DFT results

DFT (r2SCAN) run on Sr6PtAg2 [P21/c] finished: partial DOS of Sr 4d states at EF per eV and Sr atom = 0.59, partial DOS of Pt 5d states at EF per eV and Pt atom = 0.053, partial DOS of Ag 4d states at EF per eV and Ag atom = 0.019
r2SCAN+rVV10 run on orthorhombic ZrFr₂Se₃ [Cmcm, No. 63] finished: theoretical E_gap = 1.72 eV
DFT (r2SCAN) run on Ti10CSb6 [P-31m] finished: formation energy = -0.65 eV atom⁻¹
r2SCAN+rVV10 run on C18H10CuN4O4 [P-1] finished: K0 = 21 GPa
DFT (r2SCAN) run on tetragonal Cd₂ULaSb₂O₂ [P4mm, No. 99] finished: atomic volume = 22.5 Å³/atom
DFT (r2SCAN) run on orthorhombic Au₂La₃Sr [Pmc2₁, No. 26] finished: shortest La–Au distance = 3.03 Å, shortest Sr–Au distance = 3.17 Å
DFT (r2SCAN) run on rhombohedral potassium iodate [R3, No. 146] finished: conduction-band effective mass = 0.67 m_0
hybrid DFT (HSE06) run on C6H8ClNO [P21/c] finished: theoretical E_gap = 4.35 eV
r2SCAN+rVV10 run on SrCaMgBi2 [Cmc21] finished: theoretical lowest direct bandgap including spin-orbit interaction = 0.49 eV
DFT (r2SCAN) run on Ca3Pd2Al9 [Immm] finished: average atomic basin volume of calcium from Bader analysis = 13.7 Å³, average atomic basin volume of palladium from Bader analysis = 27.5 Å³, average atomic basin volume of aluminum from Bader analysis = 19.3 Å³
DFT (r2SCAN) run on cubic Cr₄AlLiS₈ [F4̄3m, No. 216] finished: formation energy = -1.18 eV atom⁻¹
DFT (r2SCAN) run on orthorhombic Ru₆NbSc₅ [Immm, No. 71] finished: interband part of Im ε(ω) at a photon energy of 3 eV = 18, interband part of Im ε(ω) at a photon energy of 5 eV = 14
r2SCAN+rVV10 run on KYSe2 [R-3m] finished: Vzz(Se) = -0.166 ×10²¹ V/m², asymmetry parameter of the electric field gradient at Se = 0.00
hybrid DFT (HSE06) run on BaTm2CoO5 [Pnma] (remark: 4f moments left out) finished: largest unsigned sphere-projected magnetic moment among cobalt sites = 2.51 μB
DFT (r2SCAN) run on tetragonal ZnPd₂Mn [I4/mmm, No. 139] finished: elastic stiffness constant C11 = 210 GPa, elastic stiffness constant C12 = 109 GPa, elastic stiffness constant C13 = 132 GPa, elastic stiffness constant C33 = 193 GPa, elastic stiffness constant C44 = 88.7 GPa, elastic stiffness constant C66 = 79.9 GPa
r2SCAN+rVV10 run on monoclinic C₁₅H₂₀N₄ [C2/m, No. 12] finished: electron density-of-states effective mass = 9.2 m_0, electron effective density of states (Nc) at room temperature = 7.1e+20 cm^-3, energy separation to the next conduction band = 0.05 eV, hole eff. mass = 7.0 m_0, valence band DOS mass = 8.7 m_0, 300 K effective density of valence-band states NV = 6.4e+20 cm^-3